Within vdW-DF3-opt2, Sc2Ga4AlInO12 (space group C2, #5) (remark: doubtful: it includes the strain energy of another functional's geometry) is found to have an energy relative to the composition-weighted average of ScGa2AlO6 and ScGa2InO6 in their C2/c forms of 15.23 meV per atom.